the gas-phase dissociation Zr(OiPr)⁻ → Zr + OiPr⁻ was studied in ωB97M-V//ωB97X-D3(BJ) (remark: not checked against measurements; an atom's spin-orbit lowering may be too small), where its dissociation energy at 0 K equals 3.45 eV. Within ωB97M-V//ωB97X-D3(BJ), the gas-phase dissociation BH(OMe)⁺ → B(OMe)⁺ + H (remark: not checked against measurements) is found to have a dissociation energy at 0 K of 5.07 eV.